Computed values

| compound | case | method | remark | result |
|---|---|---|---|---|
| the reaction Si(CH3)3(OC(CF3)(CHC(CF3)(O)))* → hfac* + Si(CH3)3* on Ru(0001) | hfac: hexafluoroacetylacetonate | r²SCAN+rVV10//rev-vdW-DF2 | the same calculation in rev-vdW-DF2 missed its lab check | activation barrier from the adsorbed reactant 0.96 eV; energy of the transition state relative to the gas-phase reactant -2.57 eV |
| reaction MoCp(CO)* → Mo(Cp)* + CO* on Mo(111) | - | rev-vdW-DF2 | this method missed its lab check | activation barrier from the adsorbed reactant 0.12 eV |